Simulation summary

Task: estimate the DFT-r2SCAN result for indium monosulfide (InS) (P63mc).
Answer: heat of formation -0.40 eV per atom
In experiments on InS (Pnnm), the formation enthalpy is -138.1 kJ/mol (298.15 K).

Task: estimate the DFT-PBEsol result for ordered Cd0.625Zn0.375S0.5Se0.5 (Cm).
Answer: heat of formation -0.61 eV per atom

Task: estimate the DFT-PBEsol result for Mo2Pt2Cu (I4mm) (remark: doubtful: it includes the strain energy of another functional's geometry).
Answer: heat of formation -0.16 eV per atom

Q: What does PET-OMat-S (machine-learned potential) give for CoRh (Cmcm) (remark: not the ground state)?
A: The heat of formation is 0.05 eV per atom.

Task: estimate the SevenNet-0 (machine-learned potential) result for hexagonal BaTiS3 (P63/mmc).
Answer: heat of formation -1.69 eV per atom

Task: estimate the DFT-PBE result for fluorite hafnium dihydride.
Answer: heat of formation -0.46 eV per atom
In the lab, HfH2 (I4/mmm) shows a formation enthalpy of -133 kJ/mol, or -0.459 eV/atom (298 K).

Task: estimate the DFT (LDA) result for Ta3Mo3C4 (P3m1) (remark: doubtful: it includes the strain energy of another functional's geometry).
Answer: heat of formation -0.33 eV per atom

Task: estimate the DFT-PBE result for YIn2BN4 (I4/mmm) (remark: doubtful: it includes the strain energy of another functional's geometry).
Answer: heat of formation 0.10 eV per atom

Q: What does DFT-PBEsol give for La3YSc4O12 (Im-3m)?
A: The heat of formation is -3.37 eV per atom.

Q: What does DFT-PBEsol give for CdZnSi2O6 (R3)?
A: The heat of formation is -2.17 eV per atom.

Q: What does RPBE give for PtPd2Ni5Si8 (Pm) (remark: doubtful: it includes the strain energy of another functional's geometry)?
A: The heat of formation is -0.44 eV per atom.

Task: estimate the DFT-PBEsol result for MoHg6 (Fm-3m).
Answer: heat of formation 0.18 eV per atom

Q: What does DFT-PBE give for NiY2SnS6 (P-6m2)?
A: The heat of formation is -1.08 eV per atom.

Task: estimate the PET-OMat-S (machine-learned potential) result for Ti4Al2CN (P-3m1).
Answer: heat of formation -0.97 eV per atom

Q: What does WC give for MoZr2TiSi8 (Amm2) (remark: doubtful: it includes the strain energy of another functional's geometry)?
A: The heat of formation is -0.55 eV per atom.

Task: estimate the PET-OMAD-S (machine-learned potential) result for AlBN2 (P-6m2) (remark: doubtful: it includes the strain energy of another functional's geometry).
Answer: heat of formation -0.45 eV per atom

Task: estimate the DFT-PBE result for ordered In0.6Al0.4As0.4Sb0.6 (R3m).
Answer: heat of formation -0.16 eV per atom

Task: estimate the DFT-PBE result for LiNiGa2 (Fm-3m).
Answer: heat of formation -0.38 eV per atom

Task: estimate the r2SCAN+D3(BJ) result for ordered InP0.5Sb0.5 (R3m) (remark: doubtful: it includes the strain energy of another functional's geometry).
Answer: heat of formation -0.22 eV per atom

Q: What does DFT-PBEsol give for KCuCl2 (P4/mmm) (remark: doubtful: it includes the strain energy of another functional's geometry)?
A: The heat of formation is -0.86 eV per atom.

Task: estimate the MACE-MPA-0 (machine-learned potential) result for ordered CdGe0.5Si0.5O3 (R3).
Answer: heat of formation -1.85 eV per atom

Q: What does DFT-PBEsol give for InGaS3 (P63/mmc)?
A: The heat of formation is -0.53 eV per atom.

Q: What does DFT-PBEsol give for GeBi2SeTe3 (Imm2) (remark: doubtful: it includes the strain energy of another functional's geometry)?
A: The heat of formation is -0.09 eV per atom.

Q: What does LAK give for GaAl2N3 (Cm) (ordered, space group Cm, 44% unlike pairs) (remark: doubtful: it includes the strain energy of another functional's geometry)?
A: The heat of formation is -1.30 eV per atom.

Q: What does PBE+U give for Ca4NiFe8O17 (P1)?
A: The heat of formation is -2.14 eV per atom.

Task: estimate the DFT-PBEsol result for Al2AgCuCl8 (P-4).
Answer: heat of formation -1.21 eV per atom

Task: estimate the DFT-PBE result for Lu4Co7Sn6 (Im-3m).
Answer: heat of formation -0.33 eV per atom

Q: What does WC give for ordered LiTa0.5Nb0.5O3 (Pmm2) (remark: doubtful: it includes the strain energy of another functional's geometry)?
A: The heat of formation is -2.75 eV per atom.

Q: What does AM05 give for Ti3Co3GeSi2 (P-62m)?
A: The heat of formation is -0.80 eV per atom.

Q: What does WC give for LuAuSn (F-43m)?
A: The heat of formation is -0.85 eV per atom.

Task: estimate the DFT-r2SCAN result for Zn6Se3TeS2 (P2).
Answer: heat of formation -0.64 eV per atom

Task: estimate the DFT-PBE result for BiSbN2Cl2 (Cmmm).
Answer: heat of formation 0.27 eV per atom